compound & case & functional & remark & solute binding energy relative to a substitutional site in bulk Cu, negative if bound [eV] \\
\hline
Ni at the Σ5 symmetric tilt grain boundary on the (310) plane with [001] tilt axis in fcc Cu & substituting for Cu 2.1 Å from the boundary plane, one solute atom per 0.81 nm² & r²SCAN & this method missed its lab check & 0.04 \\